La2Y2Mg [C2/m] by DFT-r2SCAN -> width of the energy range where the principal components of Re ε differ in sign 0.00 eV, absorptive part ε2 of the interband dielectric function averaged from 800 to 2500 nm 48
AgPd₃Sr₂ [R-3m, No. 166] by DFT-r2SCAN -> width of the energy range where the principal components of Re ε differ in sign 0.00 eV, absorptive part ε2 of the interband dielectric function averaged from 800 to 2500 nm 24
Ni2Si [Pnma] by DFT-r2SCAN -> width of the energy range where the principal components of Re ε differ in sign 0.00 eV, absorptive part ε2 of the interband dielectric function averaged from 800 to 2500 nm 30
Pd₂ScSi₂ [Cmc2₁, No. 36] by DFT-r2SCAN -> width of the energy range where the principal components of Re ε differ in sign 0.00 eV, absorptive part ε2 of the interband dielectric function averaged from 800 to 2500 nm 32
Sn2SbSe [P4mm] by r2SCAN+rVV10 -> width of the energy range where the principal components of Re ε differ in sign 0.00 eV, absorptive part ε2 of the interband dielectric function averaged from 800 to 2500 nm 29
BiY₅Te₅ [C2/m, No. 12] by r2SCAN+rVV10 -> width of the energy range where the principal components of Re ε differ in sign 0.00 eV, absorptive part ε2 of the interband dielectric function averaged from 800 to 2500 nm 4.4
Ca3Au4In [R-3m] by DFT-r2SCAN -> width of the energy range where the principal components of Re ε differ in sign 0.00 eV, absorptive part ε2 of the interband dielectric function averaged from 800 to 2500 nm 41
BiAlMg₆ [Amm2, No. 38] by DFT-r2SCAN -> width of the energy range where the principal components of Re ε differ in sign 0.00 eV, absorptive part ε2 of the interband dielectric function averaged from 800 to 2500 nm 78
Y4SnC2Bi [P-6m2] by DFT-r2SCAN -> width of the energy range where the principal components of Re ε differ in sign 0.26 eV, absorptive part ε2 of the interband dielectric function averaged from 800 to 2500 nm 17
Zn₂Cu₂Ni₃ [C2/m, No. 12] by DFT-r2SCAN -> width of the energy range where the principal components of Re ε differ in sign 0.00 eV, absorptive part ε2 of the interband dielectric function averaged from 800 to 2500 nm 35
Ni₃Pr₇ [P6₃mc, No. 186] by DFT-r2SCAN -> width of the energy range where the principal components of Re ε differ in sign 0.00 eV, absorptive part ε2 of the interband dielectric function averaged from 800 to 2500 nm 53
SbTe₂ [Cmce, No. 64] by r2SCAN+rVV10 -> width of the energy range where the principal components of Re ε differ in sign 0.02 eV, absorptive part ε2 of the interband dielectric function averaged from 800 to 2500 nm 23
RhNiMg₂ [P4/mmm, No. 123] by DFT-r2SCAN -> width of the energy range where the principal components of Re ε differ in sign 0.00 eV, absorptive part ε2 of the interband dielectric function averaged from 800 to 2500 nm 32
MgAg8Ga2 [C2/m] by DFT-r2SCAN -> width of the energy range where the principal components of Re ε differ in sign 0.00 eV, absorptive part ε2 of the interband dielectric function averaged from 800 to 2500 nm 37
Hg₂Nd [P6/mmm, No. 191] by DFT-r2SCAN -> width of the energy range where the principal components of Re ε differ in sign 0.00 eV, absorptive part ε2 of the interband dielectric function averaged from 800 to 2500 nm 25
Zn₅Ag₂Ba [Immm, No. 71] by DFT-r2SCAN -> width of the energy range where the principal components of Re ε differ in sign 0.00 eV, absorptive part ε2 of the interband dielectric function averaged from 800 to 2500 nm 50
ZrHf₄Mg₂ [Cmmm, No. 65] by DFT-r2SCAN -> width of the energy range where the principal components of Re ε differ in sign 0.00 eV, absorptive part ε2 of the interband dielectric function averaged from 800 to 2500 nm 50
Pt₄Ba₂Ge₃Sb [P-4m2, No. 115] by DFT-r2SCAN -> width of the energy range where the principal components of Re ε differ in sign 0.00 eV, absorptive part ε2 of the interband dielectric function averaged from 800 to 2500 nm 31
Bi₂In₃Sr₂ [C2/m, No. 12] by r2SCAN+rVV10 -> width of the energy range where the principal components of Re ε differ in sign 0.00 eV, absorptive part ε2 of the interband dielectric function averaged from 800 to 2500 nm 33
RhPdB [C2/m] by DFT-r2SCAN -> width of the energy range where the principal components of Re ε differ in sign 0.00 eV, absorptive part ε2 of the interband dielectric function averaged from 800 to 2500 nm 41
CaNiCu [Imma] by DFT-r2SCAN -> width of the energy range where the principal components of Re ε differ in sign 0.00 eV, absorptive part ε2 of the interband dielectric function averaged from 800 to 2500 nm 49
Ir [P42/mnm] by DFT-r2SCAN -> width of the energy range where the principal components of Re ε differ in sign 0.00 eV, absorptive part ε2 of the interband dielectric function averaged from 800 to 2500 nm 84
In₃Au₄ [I4/mmm, No. 139] by DFT-r2SCAN -> width of the energy range where the principal components of Re ε differ in sign 0.00 eV, absorptive part ε2 of the interband dielectric function averaged from 800 to 2500 nm 70
LaCu2Al3 [Cmcm] by DFT-r2SCAN -> width of the energy range where the principal components of Re ε differ in sign 0.00 eV, absorptive part ε2 of the interband dielectric function averaged from 800 to 2500 nm 50